1. monoclinic ZrO2, S replacing O, charge -1, spin 1/2, on the O site with 3 Zr at a mean 2.09 Å, about C1 symmetry, nucleus: Zr with 6 O at 2.15 to 2.29 Å and 1 S at 2.42 Å, with the most spin: DFT-HSE06 site spin magnetisation (Voronoi-cell integration) 0.372 electrons, atomic s spin population ρs (PAW sphere) 0.027 electrons, atomic d spin population ρd (PAW sphere) 0.274 electrons
2. zinc-blende InP (F-43m), Tc on In's site, charge 0, atom: P with 1 Tc at 2.30 Å and 3 In at 2.60 Å, 2.3 Å from the defect: r2SCAN ΔSCF (remark: such values missed their lab check, which had only other elements; one k-point can split like atoms by about 0.3 eV) binding-energy shift of the P 2p photoemission peak from its position in the defect-free material 0.14 eV, initial-state term of ΔEB(P 2p) (defective minus perfect crystal) 0.17 eV, screening contribution to the P 2p binding-energy shift with respect to the pristine crystal -0.03 eV
3. Cl-capped Ge(111) (Cl:Ge = 1:1 in the top layer) carrying 14.4 adsorbed O per nm², 1.25 nm² surface cell: r2SCAN+rVV10 (remark: a rebuilt layer, which a real surface needn't reach; this method missed its lab check on level shifts) shift of the vacuum level from the unmodified surface, relative to the potential deep in the slab -0.14 eV
4. breaking of the Ge-O bond in a cluster model of SiGe oxide, Ge(OH)3-OSiH3, on reaction with H3PO4 in the aqueous phase, microsolvated by 4 extra waters, 1 mol/L etchant, associative route, not the most favorable path found: ωB97M-V/SMD//B3LYP-D4 (remark: this method missed its lab check) ΔG‡ at 25 °C (maximum rise in G from the reactants or any prior minimum) 60.6 kJ mol⁻¹
5. 4-atom Bi cluster on CH3-covered Si(111) with full coverage of one CH3 on each top-layer Si atom, lowest-energy flat-lying configuration: r2SCAN+rVV10 minimum Bi–Bi distance within the cluster 2.93 Å, nearest-neighbor distance to a surface H atom 3.28 Å, net Bader charge of the cluster 0.07 e, Σm_Hirshfeld over the cluster atoms (spin only) 0.0 μ_B, adhesion energy of the cluster to the support, without cluster relaxation energy (positive = attractive) 0.51 eV
6. amorphous-phase Ga2O3, 16 O atoms (those within 4 Å of the defect) at an O vacancy holding one H (charge -1; as H on metal; the missing O was bonded to 3 Ga; nearest metals Ga at 1.5 Å, Ga at 1.7 Å, Ga at 2.0 Å, Ga at 3.1 Å and Ga at 3.3 Å): DFT-r2SCAN (remark: not checked against measurements; a learned potential made the glass; metals trap two of the electrons; without the cell's charged background, about 0.2 eV higher per unit of positive charge) initial-state ⟨EB(defect) − EB(no defect)⟩ for the O 1s level of the same atoms -0.16 eV
7. ZnSe, H–Cl complex (H_i–Cl_Se), charge 0, atom: Cl with 4 Zn at 2.37 to 2.94 Å, part of the defect: r2SCAN ΔSCF (remark: such values missed their lab check, which had only other elements) Cl 2p core-level binding energy shift relative to substitutional Cl on the Se site in charge state +1 -0.97 eV, Cl 2p BE shift due to initial-state effects, relative to the Cl-on-Se defect at q = +1 -1.12 eV, final-state contribution to the Cl 2p core-level shift relative to Cl on the Se site in charge state +1 0.15 eV
8. amorphous indium gallium zinc oxide with an atomic ratio of In:Ga:Zn = 2:3:1, O atom (bonded to 1 Ga and 2 Zn; 2.67 Å from the defect) at an O vacancy holding two H (charge 0; as two H on metals; the missing O was bonded to 2 In and 1 Ga; nearest metals Ga at 1.8 Å, In at 2.1 Å, In at 2.5 Å, Ga at 3.0 Å and Zn at 3.0 Å): DFT-r2SCAN (remark: such values missed their lab check; a learned potential made the glass) ¹⁷O quadrupolar coupling constant C_Q 5.83 MHz, quadrupolar asymmetry 0.52
9. amorphous indium gallium zinc oxide with an atomic ratio of In:Ga:Zn = 10:1:1, O atom (bonded to 4 In at 2.06 to 2.25 Å), pristine structure from quench run 5: r2SCAN with semicore states (remark: such values missed their lab check; a learned potential made the glass; the sign means little, as η is near 1) ¹⁷O quadrupolar coupling constant C_Q 1.48 MHz
10. alpha-AlF3 (01-12), 6-fold coordinated site, ligand transfer F* + BBr3 → Br* + BFBr2, which hands Br to a top Al atom (originally bonded to 6 F), 1.92 nm² surface cell: rev-vdW-DF2//r2SCAN+rVV10 (remark: r2SCAN+rVV10 missed its lab check on barriers; a more strongly bound state lies off this path) effective barrier including desorption, defined as the largest rise from any state to a later state 0.80 eV
11. amorphous In-Zn oxide (In:Zn = 1:2), O atom (bonded to 3 In and 1 Zn; 2.94 Å from the defect) at an O vacancy (charge 0; the missing O was bonded to 5 Zn; nearest metals Zn at 1.7 Å, Zn at 1.8 Å, Zn at 2.0 Å, Zn at 2.1 Å and Zn at 2.5 Å): HSE06 on r2SCAN geometries (remark: such values missed their lab check; a learned potential made the glass; it may ionize in a larger cell) ¹⁷O quadrupolar coupling constant C_Q 2.54 MHz
12. low quartz (SiO2), vacancy–C complex (Vac_O–C_Si), total spin moment of 1 μB in the +1 charge state and 0 μB in the 0 charge state, with a metastable structure in the 0 charge state: HISS (remark: one charge is never the lowest (negative U); one vibration describes it poorly; such values missed their lab check) S (q = +1, from the q = 0 geometry) 160, effective vibrational energy ħΩ of the charge +1 state along the +1/0 configuration coordinate 21 meV, S (q = 0, from the q = +1 geometry) 82, effective vibrational energy ħΩ of the charge 0 state along the +1/0 configuration coordinate 36 meV, free-to-bound emission linewidth at 0 K (electron capture in charge state +1) 0.50 eV
13. amorphous Ga-Zn oxide (Ga:Zn = 5:1), O atom (of a hydroxyl; neighbours Ga at 1.91 Å (which has 5 O), Ga at 1.91 Å (6 O); H at 0.971 Å; 0.97 Å from the defect) at interstitial H (charge +1; as a hydroxyl; nearest metals Ga at 2.3 Å, Ga at 2.4 Å, Ga at 2.7 Å, Ga at 2.9 Å and Ga at 3.1 Å): LAK ΔSCF on r2SCAN geometries (remark: a learned potential made the glass; without the cell's charged background, about 0.2 eV higher per unit of positive charge) oxygen 1s core-level binding energy minus its mean value in the film without defects 1.18 eV
14. ZrSiO4 (I41/amd), P on Si's site, charge -2, spin 1/2, about C1 symmetry, nucleus: Si with 4 O at 1.66 to 1.74 Å and 1 P at 2.45 Å, 2.45 Å from the atom with the most spin: PBEsol on HSE06 geometries (remark: this charge is never the stable one) site spin magnetisation (Voronoi-cell integration) 0.034 electrons
15. diamond (C), Be–Al complex (Be_C–Al_C), charge 0, spin 1/2, about Cs symmetry, nucleus: C with 3 C at 1.51 to 1.58 Å, 1 Be at 1.64 Å and 1 Al at 2.17 Å, 4.11 Å from the atom with the most spin: PBEsol on HSE06 geometries isotropic ¹³C hyperfine coupling constant 7.99 MHz, dipolar ¹³C hyperfine coupling constant T (A∥ = a_iso + 2T) 4.82 MHz, site spin magnetisation (Voronoi-cell integration) 0.036 electrons
16. amorphous indium gallium zinc oxide with an atomic ratio of In:Ga:Zn = 3:1:1, In atom (bonded to 5 O; 3.04 Å from the defect) at an O vacancy holding two H (charge 0; as two H on metals; the missing O was bonded to 3 In and 1 Zn; nearest metals In at 2.1 Å, In at 2.1 Å, Zn at 2.3 Å, In at 2.5 Å and Zn at 2.9 Å): LAK on r2SCAN geometries (remark: such values missed their lab check, which had only other elements; a learned potential made the glass) QCC C_Q for In-115 -155 MHz